Computed values

1. cubic CoAlCr₄S₈ (F4̄3m): r²SCAN and HSE06 (remark: signs depend on the cell's orientation) piezoelectric stress coefficient e14 -0.18 C/m²
2. triclinic CaLaFeWO₆ (P1): r²SCAN+U and HSE06 (remark: signs depend on the cell's orientation) piezoelectric stress coefficient e21 0.01 C/m², piezoelectric stress coefficient e22 0.02 C/m², piezoelectric stress coefficient e23 -0.01 C/m², piezoelectric stress coefficient e24 -0.07 C/m², piezoelectric stress coefficient e25 -0.02 C/m², piezoelectric stress coefficient e26 -0.11 C/m²
3. K3Ta3O6(BO3)2 (P-62m): DFT-r2SCAN (remark: signs depend on the cell's orientation) piezoelectric stress coefficient e11 -0.36 C/m²
4. monoclinic ordered Mg₀.₅Cd₀.₅Se (Cm): r²SCAN+rVV10 and r²SCAN (remark: signs depend on the cell's orientation) piezoelectric stress coefficient e31 -0.10 C/m², piezoelectric stress coefficient e32 0.23 C/m², piezoelectric stress coefficient e33 -0.13 C/m², piezoelectric stress coefficient e35 0.15 C/m²
5. orthorhombic KNiPO₄ (Pna2₁): r²SCAN+U and HSE06 (remark: signs depend on the cell's orientation) piezoelectric stress coefficient e15 -0.05 C/m², piezoelectric stress coefficient e24 -0.03 C/m², piezoelectric stress coefficient e31 -0.06 C/m², piezoelectric stress coefficient e32 -0.14 C/m², piezoelectric stress coefficient e33 0.33 C/m²
6. cubic Au₃TaTe₄ (P4̄3m): r²SCAN+rVV10 and r²SCAN (remark: signs depend on the cell's orientation) piezoelectric stress coefficient e14 -0.16 C/m²
7. triclinic NiCoV₄O₁₂ (P1): r²SCAN+U and HSE06 (remark: signs depend on the cell's orientation) piezoelectric stress coefficient e21 -0.04 C/m², piezoelectric stress coefficient e22 -0.01 C/m², piezoelectric stress coefficient e23 -0.04 C/m², piezoelectric stress coefficient e24 0.01 C/m², piezoelectric stress coefficient e25 -0.05 C/m², piezoelectric stress coefficient e26 -0.01 C/m²
8. triclinic BaAg₂SiSe₃S (P1): r²SCAN+rVV10 and r²SCAN (remark: signs depend on the cell's orientation) piezoelectric stress coefficient e11 0.18 C/m², piezoelectric stress coefficient e12 -0.02 C/m², piezoelectric stress coefficient e13 0.05 C/m², piezoelectric stress coefficient e14 0.04 C/m², piezoelectric stress coefficient e15 0.02 C/m², piezoelectric stress coefficient e16 -0.08 C/m²
9. rhombohedral ordered Mg₀.₅Hg₀.₅S (R3m): DFT-r2SCAN (remark: signs depend on the cell's orientation) piezoelectric stress coefficient e15 0.20 C/m², piezoelectric stress coefficient e22 0.42 C/m², piezoelectric stress coefficient e31 0.22 C/m², piezoelectric stress coefficient e33 -0.47 C/m²
10. CuAlTeSe (Cc): DFT-r2SCAN (remark: signs depend on the cell's orientation) piezoelectric stress coefficient e31 0.02 C/m², piezoelectric stress coefficient e32 -0.01 C/m², piezoelectric stress coefficient e33 0.00 C/m², piezoelectric stress coefficient e35 0.00 C/m²
11. Pb15TiO17 (Pmm2): r²SCAN+rVV10 and r²SCAN (remark: signs depend on the cell's orientation) piezoelectric stress coefficient e15 0.23 C/m², piezoelectric stress coefficient e24 0.15 C/m², piezoelectric stress coefficient e31 0.15 C/m², piezoelectric stress coefficient e32 0.08 C/m², piezoelectric stress coefficient e33 0.20 C/m²
12. rhombohedral ordered Cd₀.₅Zn₀.₅Se₀.₅S₀.₅ (R3m): DFT-r2SCAN (remark: signs depend on the cell's orientation) piezoelectric stress coefficient e15 -0.09 C/m², piezoelectric stress coefficient e22 -0.04 C/m², piezoelectric stress coefficient e31 -0.05 C/m², piezoelectric stress coefficient e33 0.13 C/m²
13. monoclinic MgMn₂Si₄O₁₂ (C2): r²SCAN+U and HSE06 (remark: signs depend on the cell's orientation) piezoelectric stress coefficient e34 -0.04 C/m², piezoelectric stress coefficient e36 -0.24 C/m²
14. YCrO4 (I4122): r²SCAN+U and HSE06 (remark: signs depend on the cell's orientation) piezoelectric stress coefficient e14 -0.14 C/m²
15. triclinic Y₁₁Nb₃O₂₄ (P1): DFT-r2SCAN (remark: signs depend on the cell's orientation) piezoelectric stress coefficient e21 0.21 C/m², piezoelectric stress coefficient e22 0.34 C/m², piezoelectric stress coefficient e23 0.71 C/m², piezoelectric stress coefficient e24 -0.04 C/m², piezoelectric stress coefficient e25 -0.25 C/m², piezoelectric stress coefficient e26 -0.34 C/m²
16. rhombohedral MgZn₂WO₆ (R3): DFT-r2SCAN (remark: signs depend on the cell's orientation) piezoelectric stress coefficient e11 -0.40 C/m², piezoelectric stress coefficient e14 0.06 C/m², piezoelectric stress coefficient e15 -0.68 C/m², piezoelectric stress coefficient e22 -0.04 C/m², piezoelectric stress coefficient e31 0.39 C/m², piezoelectric stress coefficient e33 -1.68 C/m²
17. CaZnNiF6 (P42nm): r²SCAN+U and HSE06 (remark: signs depend on the cell's orientation) piezoelectric stress coefficient e15 0.02 C/m², piezoelectric stress coefficient e31 0.00 C/m², piezoelectric stress coefficient e33 0.00 C/m²
18. BaCaAs2 (P-6m2): r²SCAN+rVV10 and r²SCAN (remark: signs depend on the cell's orientation) piezoelectric stress coefficient e22 -0.06 C/m²
19. monoclinic CuZnV₂O₇ (C2): r²SCAN and HSE06 (remark: signs depend on the cell's orientation) piezoelectric stress coefficient e34 -0.14 C/m², piezoelectric stress coefficient e36 0.00 C/m²
20. triclinic TiV₇O₁₂ (P1): r²SCAN+U and HSE06 (remark: signs depend on the cell's orientation) piezoelectric stress coefficient e31 -0.05 C/m², piezoelectric stress coefficient e32 -0.02 C/m², piezoelectric stress coefficient e33 0.78 C/m², piezoelectric stress coefficient e34 0.23 C/m², piezoelectric stress coefficient e35 0.21 C/m², piezoelectric stress coefficient e36 0.04 C/m²
21. rhombohedral TiNb(PO₄)₃ (R3c): DFT-r2SCAN (remark: signs depend on the cell's orientation) piezoelectric stress coefficient e15 0.03 C/m², piezoelectric stress coefficient e22 0.04 C/m², piezoelectric stress coefficient e31 -0.08 C/m², piezoelectric stress coefficient e33 -0.11 C/m²
22. monoclinic Li₂B₆O₉F₂ (Cc): DFT-r2SCAN (remark: signs depend on the cell's orientation) piezoelectric stress coefficient e31 -0.08 C/m², piezoelectric stress coefficient e32 -0.17 C/m², piezoelectric stress coefficient e33 0.03 C/m², piezoelectric stress coefficient e35 0.03 C/m²
23. tetragonal Cs₂V₅O₁₃ (I4mm): r²SCAN+U and HSE06 (remark: signs depend on the cell's orientation) piezoelectric stress coefficient e15 -0.08 C/m², piezoelectric stress coefficient e31 -0.24 C/m², piezoelectric stress coefficient e33 -0.07 C/m²
24. Mg4CdSe5 (P3m1): r²SCAN+rVV10 and r²SCAN (remark: signs depend on the cell's orientation) piezoelectric stress coefficient e15 0.15 C/m², piezoelectric stress coefficient e22 -0.01 C/m², piezoelectric stress coefficient e31 0.20 C/m², piezoelectric stress coefficient e33 -0.45 C/m²